Calculated properties

crystal & space group & case & method & remark & result \\
\hline
nitrogen interfacial diffusion at the coincidence-lattice interface of Mo(110) against Ta-terminated WC-type TaN(0001) & - & 15:14 surface unit cells, twist angle 0.4°, in-plane strain in TaN of 1.4% and -0.7% & PBEsol & the same calculation in r2SCAN missed its lab check; an idealized interface & activation energy Q for diffusion parallel to [-111], incl. any defect formation 2.47 eV; activation energy Q for diffusion parallel to [1-12], incl. any defect formation 2.47 eV; activation energy difference relative to bulk diffusion, along the easiest direction 1.67 eV; ΔQ + E_seg for the direction of lowest activation energy, with ΔQ = Qgb − Q_bulk -0.61 eV \\
pristine β-Si3N4(0001) & - & Si atom (bonded to H and 3 Cl, and to N of the surface) of intact adsorbed SiHCl3, adsorbed at a surface density of 0.67 × 10¹⁴ per cm² & r2SCAN+rVV10 & the surface is metastable, as it has a lower form; at best metastable, as a reacted form is lower & d(Si–H) 1.47 angstrom; smallest bonded Si–Cl distance 2.22 angstrom; distance from Si to its farthest bonded Cl neighbor 2.34 angstrom; bond length between adsorbate Si and surface N 1.70 angstrom; vertical offset Δz from the highest non-H atom of the pre-adsorption surface 1.4 angstrom \\
vapor-phase N2H4 addition to OsO4 producing OsO3(NH2NH)(OH) & - & - & r2SCAN-D4//ωB97X-D3(BJ) & not checked against measurements; part of the path wasn't followed, so the barrier may be higher & enthalpy of activation at 298 K (singlet pathway, from separated reactants) 71.2 kJ mol⁻¹ \\
amorphous In-Ga oxide (In:Ga = 1:5) & - & Ga atom (bonded to 5 O; 3.67 Å from the defect) at an O vacancy holding two H (charge +2; as one H on metal and a hydroxyl; the missing O was bonded to 3 Ga; nearest metals Ga at 1.9 Å, Ga at 2.2 Å, Ga at 2.3 Å, In at 3.5 Å and Ga at 3.7 Å) & HSE06 on r2SCAN geometries & such values missed their lab check; a learned potential made the glass & ⁷¹Ga quadrupole coupling constant (C_Q) 22.0 MHz \\
CH3 on RuAl(110) with mixed Al/Ru termination & - & A = 1.01 nm² & optB88-vdW//rev-vdW-DF2 & not checked against measurements & mean energy of adsorption per adsorbed species at 10.9 nm⁻² (more negative = stronger binding, zero = unbound) -1.56 eV; mean energy of adsorption per adsorbed species at 11.8 nm⁻² (more negative = stronger binding, zero = unbound) -1.38 eV \\
bare wurtzite ZnO(10-10) & - & ligand transfer O* + SOBr2 → O-SOBr* + Br*, which hands Br to a top Zn atom (originally bonded to 3 O), 1.34 nm² cell & RPBE//r2SCAN+rVV10 & not checked against measurements; a higher saddle may lie on the way; a lower path may exist; other bonds change too; the saddle covers only a later part of the step & energy barrier from the start of the reaction path 0.05 eV; transition state energy with respect to the separated reactants -1.81 eV \\
initially clean W(110) surface with O at a coverage of 7.1 × 10¹⁴ cm⁻² & - & recoil ejection of W from the surface, surface-normal outward recoil, W with 10 W-W / 2 W-O bonds to the surface, 1.15 Å below the topmost atom, lateral cell 0.85 nm², 0 K & r2SCAN molecular dynamics & this method missed its lab check on differences between elements' cohesive energies; the free atom's calculated spin isn't the real one's; it probably has to squeeze past another atom & min. recoil energy required for ejection 13.5 eV; ratio of the recoil energy threshold to the removal energy with atoms held fixed 1.19 \\
glassy Ga2O3 & - & Ga atom (neighbours O at 1.82, 1.83, 1.87 and 1.88 Å; nearest metal Ga at 2.99 Å; 4.13 Å from the defect) at an O vacancy with one H 3.0 Å away (charge 0; as H on metal; the missing O was bonded to 3 Ga; the metals nearest to the vacant site are Ga at 1.2 Å, Ga at 1.8 Å, Ga at 2.5 Å, Ga at 3.1 Å and Ga at 3.2 Å) & r2SCAN & a learned potential made the glass; this form is never the stable one in HSE06 & local s spin magnetization inside the PAW sphere 0.002 electrons; p-projected spin density integrated over the atomic PAW sphere 0.002 electrons; d-orbital spin population in the atom's PAW sphere 0.001 electrons \\
dissociation of adsorbed HCOOH into adsorbed HCO and adsorbed OH on Ru(0001) bearing 2.5 acetylacetonate ligands per nm² & - & 1.59 nm² cell, acac: acetylacetonate & harmonic transition-state theory on optB88-vdW//rev-vdW-DF2 & the same calculation in rev-vdW-DF2 missed its lab check on clean surfaces' barriers; an adsorbed state may be short-lived & log10(k_rev/s⁻¹) at 300 °C, per site at unit coverages 3.8 \\
bare (111)-oriented palladium surface & - & surface Pd atom (bonded to 9 Pd, and to Al of the adsorbate; level with the adsorbate-free surface's top heavy atom; one of 3 alike) beside reacted AlEt3 (split into C2H5Al (on Pd) and 2 × C2H5 (on Pd)), adsorbed at a surface density of 0.95 × 10¹⁴ per cm² & RPBE ΔSCF on r2SCAN+rVV10 geometries & its lab check passed, but had no case like this; other products may be lower & Pd 3d5/2 BE (vs. EF, one-point calibration to experiment) 335.41 eV; Pd 3d5/2 chemical shift referenced to the substrate's own Pd 3d5/2 line 0.32 eV \\
restructured, hydroxylated tetragonal-phase SrTiO3(001) slab, SrO-terminated, with OH bridging pairs of Sr and lattice OH, with 0.8 HF per square nanometre adsorbed & - & reaction HF(g) → HF(surface, split or whole), cell area 1.21 nm² & r2SCAN+rVV10 & not checked against measurements; a rebuilt layer, which a real surface needn't reach & coverage-averaged reaction energy, 0 → this coverage -1.78 eV \\
regular Si atom (as a self-trapping site) near the interface of SiO2 on Si3N4 & - & site in the amorphous Si3N4 film, 2.4 Å off interface 1, CN = 4 (N) & HISS & one site in one model; shallow levels aren't counted & stable charge state at the VBM of amorphous Si3N4 0.00 e; q(EF = E_CBM), a-Si3N4 -2 e \\
Ir (iridium) & #225 & cleavage along a (111) plane decorated with H interstitials, 3.91 H atoms/nm² (1 per 4 primitive in-plane cells), charge-neutral supercell, cleavage plane between atomic layers 2.22 Å apart, H in the crystal prior to cleavage & r2SCAN & estimated from the stress that remains & sheet-normal dilatation 0.04 angstrom \\
non-crystalline Ga-Zn oxide of metal composition Ga:Zn = 1:5 & - & interstitial H (charge -1; with two electrons trapped on metals) & r2SCAN & not checked against measurements; a learned potential made the glass; with the core hole its sign may differ; some sites may ionize in a larger cell; most sites include a lasting rearrangement of the glass; most sites are probably less stable than at charge +1 & 1σ dispersion of the initial-state O 1s binding energy shift among 30 sites, averaged per site over O within 4 Å of the defect excluding hydroxyls, relative to the same atoms without the defect 0.10 eV \\
single Na adatom on Cl-terminated Si(111) (one Cl per surface Si atom) & - & - & PBEsol & the same calculation in r2SCAN+rVV10 missed its lab check on barriers & ΔE_hop, easy direction 0.143 eV \\
isolated Ir_ad on Pt(111) (biaxial tension, ε = 3%) & - & - & PBEsol & functionals disagree on its spin & energy change on exchange with a surface atom -0.595 eV \\
(001)-(2×1) surface of Si0.25Ge0.75, hydrogen-terminated away from the reaction site & - & reaction Cl* + H* → HCl(g) (recombinative desorption) at neighbouring atoms of two dimers in one row (Si-Cl and Si-H), surface supercell of 2.51 nm² & HSE06-D3(BJ)//r2SCAN+rVV10 & r2SCAN+rVV10 missed its lab check on barriers; a lower path may exist; one random arrangement of the alloy & energy barrier 3.01 eV; reverse activation energy from the adsorbed products 0.08 eV; overall activation energy, largest rise from any state to a later one, with desorption included 3.19 eV \\
In-Ga-Zn oxide (amorphous, 2:3:1 metal atomic ratio) & - & Ga atom (bonded to 4 O; 3.75 Å from the defect) at an O vacancy (charge +2; the missing O was bonded to 2 Ga and 1 Zn; nearest metals Ga at 1.7 Å, Ga at 2.3 Å, Zn at 2.5 Å, Ga at 3.4 Å and Zn at 3.7 Å) & LAK on r2SCAN geometries & such values missed their lab check; a learned potential made the glass; includes a lasting rearrangement of the glass & ⁷¹Ga quadrupole coupling constant (C_Q) 10.7 MHz \\
amorphous In-Ga-Zn oxide (In:Ga:Zn = 1:4:1) & - & O atom (neighbours Ga at 1.85 Å (which has 4 O), Ga at 1.92 Å (5 O), Ga at 1.95 Å (4 O); 3.72 Å from the defect) at interstitial H (charge -1; as H on metal; nearest metals In at 1.9 Å, Ga at 1.9 Å, Zn at 2.6 Å, Ga at 2.8 Å and Zn at 3.1 Å) & HSE06 ΔSCF on r2SCAN geometries & not checked against measurements; a learned potential made the glass; usually not the lowest form at this charge; includes a lasting rearrangement of the glass; without the cell's charged background, about 0.2 eV higher per unit of positive charge & O 1s chemical shift in binding energy, referenced to the average of all O sites in the defect-free film -0.14 eV \\
[Sr(SO4)(OH)(H2O)5]- (solvent: water) & - & dodecahedral, singlet, ligand bound by 2 sulfuryl O; ligand, in any protonation state: sulfate & ωB97M-V/SMD//B3LYP-D4 with 12 explicit outer waters & - & net IAO charge on the outer-sphere waters -0.27 e \\
dissociation of aqueous [SnCl2(H2O)] into H⁺ and [SnCl2(OH)]⁻ & - & - & DLPNO-CCSD(T)/CBS//B3LYP-D4 plus ωB97M-V/SMD solvation with no outer waters and a literature proton hydration energy & the same calculation in ωB97M-V/SMD missed its lab check; the method's mean absolute error on like measurements is 4.4 log units & acid dissociation constant (pKa) at 25 °C 4.5 \\
Si2CN4 (silicon carbodiimide nitride) & #41 & ruthenium interstitial defect & r2SCAN with HSE06 band edges & a lower state may be missing; a charge may not be stable; the carriers may be the host's own & highest stable charge q 3 e \\
orthorhombic Pmc2₁ MgZnO2 with Mo at 2.6×10²¹ cm⁻³ on 12.5% of Zn sites & - & ordered alloy, periodic neutral dopants, undoped r2SCAN lattice, site symmetry m, no SOC & LAK on r2SCAN geometries & not checked against measurements; the host is distorted throughout the cell; another form is close in energy, and other methods may prefer it; the valence band edge is ill-defined & band centre of the lowest spin-majority Mo d band within the conduction band, measured from the valence band maximum 3.68 eV; lower band edge of the lowest majority-channel Mo d resonance in the conduction band with respect to the VBM 3.61 eV; lowest majority-spin Mo d CB resonance, upper edge above Ev 3.74 eV; occupancy of the lowest majority-spin Mo d level in the conduction band 0.0 %; molybdenum share of the lowest majority-spin Mo d band in the conduction band 72 % \\
4H-silicon carbide & - & complex of a carbon-on-silicon antisite and fluorine on the carbon site, 4H polytype, charge 0, spin 1/2, on the hexagonal site of Si and the quasi-cubic site of C, about Cs symmetry, nucleus: C with 1 C at 1.57 Å and 3 Si at 1.90 to 1.95 Å, 1.57 Å from the atom with the most spin, mean of 2 alike & DD-PBE0 on HSE06 geometries & - & ¹³C Fermi contact term a -16.3 MHz; ¹³C anisotropic hyperfine parameter b (A∥ = a + 2b) 1.91 MHz; Voronoi atomic spin population ρ 0.018 electrons \\
orthorhombic Pmc2₁ MgZnO2 with Hf at 1.3×10²¹ cm⁻³ on 6.25% of Zn sites & - & ordered alloy, periodically repeated neutral dopants, lattice constants fixed at the undoped r2SCAN values, no SOC & TASK on r2SCAN geometries & not checked against measurements & calculated Eg (undoped host) 3.779 eV; calculated gap between occupied and unoccupied bands of the doped supercell at the sampled k-points 1.219 eV \\
GeSe2 with an amorphous structure & - & one He atom, at one cell's bottleneck, in a ring of 10 Ge and 10 Se atoms, centred 2.5 Å from the nearest atom of the undisturbed glass, closest contact He to Se 2.70 Å, at the transition state & r2SCAN+rVV10 & a learned potential made the glass & highest harmonic frequency from the guest-only partial Hessian 340 cm-1; 2nd highest harmonic frequency of the guest (host atoms fixed) 180 cm-1 \\
near-interface In_As in the HfO2/In-terminated InAs(001) system & - & 8.2 Å into the InAs from interface 1, the upper cation-terminated (001) face of InAs against HfO2, at a site bonded to 4 In, Fermi level at the VBM of InAs, against tetragonal In and grey As & HISS & one site in one model; not converged with the cell's size; a hybrid's energy for a metal is a doubtful reference; not checked against measurements & formation energy (q = +2) 2.37 eV \\
MgZnO2 (Pmc21) with Ge on 6.25% of the Zn sites (1.3×10²¹ cm⁻³) & - & ordered alloy, periodic array of neutral dopants, at the undoped r2SCAN lattice, site symmetry m, no spin-orbit coupling & r2SCAN & not checked against measurements; another form is close in energy, and other methods may prefer it & calculated first moment of the second-lowest in-gap impurity band, measured from the VBM 1.52 eV; calculated minimum energy of the second-lowest defect band within the gap, measured from the valence-band edge 1.35 eV; calculated upper edge of the second-lowest in-gap impurity band relative to the VBM 1.57 eV; electron occupancy of the next-to-lowest impurity band in the gap 100 %; localisation on Ge of the next-to-lowest impurity band in the gap 25 %; fraction on the neighbours of Ge of the second-lowest impurity band in the gap 50 % \\
TaN (tantalum mononitride) & #189 & boron interstitial migration, in its stable configuration B displaces N and occupies its site, along [001], where diffusion is fastest & r2SCAN + harmonic transition-state theory & not checked against measurements; one saddle of the network is mostly a move of host atoms, with an assumed prefactor; most of the impurity would be trapped at vacancies, so a measured diffusivity would be lower & log10 of the diffusion coefficient in m²/s at 100 °C -49.6; log10 of the diffusion coefficient in m²/s at 400 °C -30.3; log10 of the diffusion coefficient in m²/s at 800 °C -21.3; Arrhenius activation energy Ea of diffusion at 400 °C 3.21 eV; log10 of the diffusion pre-exponential factor D0 (m²/s) at 400 °C -6.2 \\
Ru segregated to the coincidence interface between Ir(111) and TiN(001) & - & one solute atom per 1.02 nm², with TiN strained 3.6% and 0.3% to fit a 16:11 surface-cell match at 4.3° rotation & r2SCAN & not checked against measurements; an idealized interface, with no sites tried inside the TiN & solute segregation energy to the lowest-energy site from a substitutional site in bulk Ir (negative if bound) 0.01 eV \\
SiCl3–Cl bond-breaking step SiCl4* → SiCl3* + Cl* on Si-terminated t-WSi2(112) with 9.6 CO nm⁻² preadsorbed & - & A = 1.24 nm² & optB88-vdW//rev-vdW-DF2 & the same calculation in rev-vdW-DF2 missed its lab check on clean surfaces' barriers; the surface itself rearranges; the layer rearranges into a lower form than its reference; the layer has a lower arrangement that the search missed; the barrier may be too high, as the path starts above the reactants' lowest state; counts from the reactant's rearranged layer; the top may be too high, as its layer is in a higher form than the reactant's; the search may have missed a lower arrangement of the layer; may include a further rebuilding of the surface; the layer is metastable; the barrier may be too low, as DFT didn't follow the whole path & activation energy (Ea) relative to the adsorbed reactant state 1.66 eV \\
hydrogen interstitial (H_i) in amorphous In-Al oxide with In:Al = 2:1 & - & - & HISS & a learned potential made the glass; not checked against measurements & σ over sites of the lowest single-hop barrier, proton hopping to another O, charge +1 0.23 eV \\